Q: What does rev-vdW-DF2 on r2SCAN+rVV10 geometries give for the reaction Ge-S + HF → Ge-F + H-S of one molecule with one Ge-S bond in amorphous phase of GeS2 (at one 2.25 Å bond picked for a low transition state, with the attacked Ge bonded to 4 S, and the leaving S to 2 Ge at an angle of 104° to the bond) (remark: the same calculation in r2SCAN+rVV10 missed its lab check on reaction energies; a learned potential made the glass; other bonds change too; includes a lasting rearrangement of the glass)?
A: The energy of reaction from the separated gas molecule and glass, negative when energetically favored is -0.45 eV.

Q: What does r2SCAN+rVV10//rev-vdW-DF2 give for RuO_ads → Ru_ads + O_ads on RuAl(100), Al-terminated (remark: this method puts whole depositions too far uphill)?
A: The reaction energy relative to isolated adsorbed species, without coadsorbate interactions is -0.22 eV.

Task: estimate the rev-vdW-DF2 result for the surface reaction cyclo[CH2CH2CH2CHCHCH](ads) → chd(ads) + H(ads) on Rh(111) (chd: 1,3-cyclohexadiene) (remark: not checked against measurements).
Answer: reaction energy relative to isolated adsorbed species, without coadsorbate interactions -0.23 eV

Q: What does RPBE//rev-vdW-DF2 give for the reaction SiH2Cl* → SiH2* + Cl* on Si-terminated TaSi2(10-12) (remark: not checked against measurements)?
A: The reaction energy relative to isolated adsorbed species, without coadsorbate interactions is -0.32 eV.

Task: estimate the RPBE//r2SCAN+rVV10 result for the reaction CH3* + H* → CH4(g) (recombinative desorption) at two bonded surface atoms (Ge-CH3 and Sn-H) on otherwise H-covered Ge(110) (1.36 nm² cell) (remark: not checked against measurements; the surface rearranged as it relaxed).
Answer: reaction energy to the separated products -0.24 eV, energy change of reaction up to the adsorbed products -0.11 eV and desorption energy E_des (gaseous product) -0.14 eV

Task: estimate the rev-vdW-DF2 result for CH2NH(ads) → CH2N(ads) + H(ads) on CoAl(110) with mixed Al/Co termination (remark: not checked against measurements).
Answer: reaction energy relative to isolated adsorbed species, without coadsorbate interactions -0.60 eV

Q: What does r2SCAN+rVV10 give for the reaction O-H* + MoOCl4 → O-MoOCl3* + HCl on a-Ta2O5 (4.7 OH/nm²) (1.27 nm² cell) (remark: not checked against measurements; one patch of a glass that a learned potential made; other bonds change too; the slab has a lower form)?
A: The reaction energy before product desorption, relative to the separated reactants is -1.84 eV, the net reaction energy with reactants and products at infinite separation is -1.34 eV and the desorption energy E_des of the gas-phase product is 0.50 eV.

Task: estimate the r2SCAN+rVV10 result for the reaction O-WF5* + NH3 → O-WF4(NH2)* + HF (co-reactant's ligand exchange; following O-H* + WF6 → O-WF5* + HF; the grafted W is bonded to one O of the surface) on α-cristobalite SiO2(101) terminated by 4.9 non-geminal single silanol groups per nm² (1.63 nm² cell) (remark: not checked against measurements; other bonds change too).
Answer: net reaction energy including product desorption, from separated reactants to separated products 0.52 eV

Task: estimate the rev-vdW-DF2//r2SCAN+rVV10 result for the reaction HfI4 → HfI3* + I* at a full inhibitor layer of acetic acid (bound by AcOH → C2H3O2* + ½ H2; 7.6 per nm²) on Ru(0001) (clean surface) (1.57 nm² cell) (remark: not checked against measurements; the inhibitors move aside, over an unknown barrier).
Answer: reaction energy before product desorption, relative to the separated reactants -0.86 eV

Q: What does r2SCAN+rVV10 give for the reaction MoO2Cl2 → MoO2Cl* + Cl* at a full inhibitor layer of acetic acid (bound by AcOH → C2H3O2* + ½ H2; 7.4 per nm²) on W(110) (clean surface) (1.48 nm² cell) (remark: not checked against measurements; the inhibitors move aside, over an unknown barrier)?
A: The reaction energy before product desorption, relative to the separated reactants is 0.35 eV.

Q: What does PBE0-D3(BJ) on r2SCAN+rVV10 geometries give for the reaction Zn-O + HF → Zn-F + H-O of one molecule with one Zn-O bond in amorphous phase of InGaZnO4 (mean over 3 typical bonds) (remark: the same calculation in r2SCAN+rVV10 missed its lab check on reaction energies; a learned potential made the glass; the search is unsure in glasses with a metal; many such bonds gave no path; at some sites the attacked bond doesn't fully break; at some sites it includes a lasting rearrangement of the glass)?
A: The energy of reaction from the separated gas molecule and glass, negative when energetically favored is 0.02 eV.

Task: estimate the rev-vdW-DF2 result for the reaction Ni(CH2CHCH2)(Cp)* + H* → Ni(Cp)* + CH3CHCH2* on Ni-terminated δ-Ni2Si(100) (axes b < a < c) (remark: this method puts whole depositions too far uphill).
Answer: reaction energy relative to isolated adsorbed species, without coadsorbate interactions -0.62 eV

Q: What does r2SCAN+rVV10//rev-vdW-DF2 give for the decomposition of surface-bound CH3C(CH3)(O)N to surface-bound CH3C(CH3)O and nitrogen adatom on Cu(111) (remark: not checked against measurements)?
A: The reaction energy relative to isolated adsorbed species, without coadsorbate interactions is 0.84 eV.

Q: What does r2SCAN+rVV10//rev-vdW-DF2 give for the reaction H2O* + O* → 2 OH* on Co/Si-terminated CoSi2(110) (remark: not checked against measurements)?
A: The reaction energy relative to isolated adsorbed species, without coadsorbate interactions is -0.24 eV.

Q: What does ωB97M-V//r2SCAN+rVV10 give for the reaction H* + H* → H2(g) (recombinative desorption) at neighbouring atoms of two dimers in one row (Si-H and Si-H) on H-covered Si(001)-2×1, with one P atom in the nearest like top site that isn't bonded to the site (no H on P, 2.36 nm² cell) (remark: not checked against measurements)?
A: The reaction energy to the separated products is 2.70 eV, the energy change of reaction up to the adsorbed products is 2.65 eV and the desorption energy E_des (gaseous product) is 0.06 eV.

Task: estimate the r2SCAN+rVV10 result for the etch step (*Si)GeF3 + F2(g) → *SiF + GeF4(g) (F2 breaking the last Ge-Si back bond) on Si(111), with one H on each top Si atom (1.15 nm² cell) (remark: not checked against measurements).
Answer: reaction energy ΔE = E(separated products) − E(separated reactants) -6.34 eV

Q: What does RPBE//rev-vdW-DF2 give for *SiI3 → *SiI2 + *I on t-MoSi2(112) (tetragonal phase, Si-terminated) (remark: not checked against measurements; a pose with a barely broken bond is lower)?
A: The reaction energy relative to isolated adsorbed species, without coadsorbate interactions is -0.38 eV.

Q: What does optB88-vdW//rev-vdW-DF2 give for the fragmentation of an adsorbed star-shaped C4 cluster into adsorbed CCC and a carbon adatom on iridium (211) (star-C4: three bare carbon atoms around a fourth) (remark: not checked against measurements; the surface itself rearranges)?
A: The reaction energy relative to isolated adsorbed species, without coadsorbate interactions is -0.75 eV.

Q: What does HSE06-D3(BJ)//r2SCAN+rVV10 give for the reaction O-H* + Hf(NMe2)4 → O-Hf(NMe2)3* + HNMe2 (Hf(NMe2)4 = tetrakis(dimethylamido)hafnium) at a full inhibitor layer of aniline (bound by aniline + OH* → C6H6N* + H2O; 4.2 per nm²), less one molecule per cell, on a-HfO2 (6.7 OH/nm²) (1.19 nm² cell) (remark: not checked against measurements; a surface atom is drawn up, over an unknown barrier; one patch of a glass that a learned potential made)?
A: The reaction energy before product desorption, relative to the separated reactants is -0.66 eV and the net reaction energy with reactants and products at infinite separation is -0.18 eV.

Task: estimate the optB88-vdW//rev-vdW-DF2 result for the reaction Si2H6* + I* → SiH3SiH2* + HI* on Si-terminated TiSi(210) (axes b < c < a) (remark: not checked against measurements; an adsorbate has partly split).
Answer: reaction energy relative to isolated adsorbed species, without coadsorbate interactions 0.90 eV

Task: estimate the rev-vdW-DF2 result for the reaction Mo(NH2)F4* → Mo(HF)(NH)F3* on Mo/N-terminated β-Mo2N(001) (remark: this method puts whole depositions too far uphill).
Answer: reaction energy relative to isolated adsorbed species, without coadsorbate interactions 1.09 eV

Q: What does RPBE//rev-vdW-DF2 give for the splitting of adsorbed cyclo[CH(SiCl2)CHCHCHCH] into surface-bound Cp and SiCl2 fragments on the IrSi(011) slab terminated by silicon (cell edges b < a < c) (remark: not checked against measurements)?
A: The reaction energy relative to isolated adsorbed species, without coadsorbate interactions is -0.09 eV.

Task: estimate the RPBE//rev-vdW-DF2 result for the decomposition of surface-bound SiH2F2 to surface-bound SiHF2 and hydrogen adatom on Mo(110) (remark: not checked against measurements).
Answer: reaction energy relative to isolated adsorbed species, without coadsorbate interactions -0.24 eV

Q: What does r2SCAN+rVV10//rev-vdW-DF2 give for the reaction TaCl2* → TaCl* + Cl* on Al-terminated Al3Ta(110) (remark: this method puts whole depositions too far uphill)?
A: The reaction energy relative to isolated adsorbed species, without coadsorbate interactions is 0.37 eV.

Task: estimate the optB88-vdW//rev-vdW-DF2 result for the reaction tmeda* + O* → CH3N(CH3)CH2CHN(CH3)CH3* + OH* on Co(0001) (tmeda: tetramethylethylenediamine) (remark: not checked against measurements).
Answer: reaction energy relative to isolated adsorbed species, without coadsorbate interactions 0.18 eV

Q: What does rev-vdW-DF2 give for the decomposition of adsorbed SiClN(C(CH3)(NCH3))(CH3) to adsorbed SiN(C(CH3)(NCH3))(CH3) and adsorbed Cl over the Ru/Si-terminated (110) surface of RuSi in the CsCl structure (remark: not checked against measurements)?
A: The reaction energy relative to isolated adsorbed species, without coadsorbate interactions is 0.88 eV.

Q: What does r2SCAN+rVV10//rev-vdW-DF2 give for the elementary step PH3* → PH2* + H* on the Si-terminated (011) surface of PtSi (axes b < a < c) (remark: not checked against measurements)?
A: The reaction energy relative to isolated adsorbed species, without coadsorbate interactions is -1.00 eV.

Q: What does rev-vdW-DF2//r2SCAN+rVV10 give for the reaction Ru(chd)(CO)3 → C9H7O3Ru* + H* (by C-H scission; Ru(chd)(CO)3 = tricarbonyl(1,3-cyclohexadiene)ruthenium) on Pt(111) (clean surface) (1.07 nm² cell) (remark: not checked against measurements; its electronic state is in doubt; other bonds change too)?
A: The energy change from isolated reactants to adsorbed products, surface annealed is -2.80 eV.

Task: estimate the ωB97M-V//r2SCAN+rVV10 with a CCSD(T) cluster correction result for the reaction CH3* → CH2* + H* (decomposition of an adsorbed fragment; the group's H moves to a surface C atom that is bonded to its site) at two bonded surface atoms (Si-CH3 and bare C) on otherwise H-covered 4H-SiC(11-20) (1.07 nm² cell) (remark: not checked against measurements).
Answer: reaction energy ΔE -0.05 eV

Task: estimate the RPBE//rev-vdW-DF2 result for the reaction SiBrCl2* → SiCl2* + Br* on Si-terminated NbSi2(10-12) (remark: not checked against measurements).
Answer: reaction energy relative to isolated adsorbed species, without coadsorbate interactions -0.46 eV

Task: estimate the HSE06-D3(BJ)//r2SCAN+rVV10 result for the etch step (*N)2SiF2 + H(g) → (*N)SiF2• + *NH (H• breaking the Si-N back bond, from the N side; once the site has reacted with 1 HF; the site also has a dative bond to *NH2) on β-Si3N4(0001) with a NH2 coverage of 6.0 nm⁻² and a NH coverage of 6.0 nm⁻² (1.50 nm² cell) (remark: not checked against measurements; its electronic state is in doubt).
Answer: product energy with respect to the separated reactants 0.09 eV

Q: What does optB88-vdW//rev-vdW-DF2 give for the reaction Al(CH3)(Cp)* → Al(CH3)* + (Cp)* on Al-terminated γ-TiAl(110) (remark: this method puts whole depositions too far uphill)?
A: The reaction energy relative to isolated adsorbed species, without coadsorbate interactions is -0.25 eV.